Simulation summary

Formula  Space group  Theory  Result
monoclinic AuRhLa  P21/c, monoclinic  r2SCAN  worst-axis ρ_0λ 40.4 ×10⁻¹⁶ Ω m²
Hf2ZrPtAu2Al3  Amm2  r2SCAN  R at λ = 450 nm 50 %; R at λ = 550 nm 51 %; R at λ = 633 nm 50 %; R at λ = 650 nm 49 %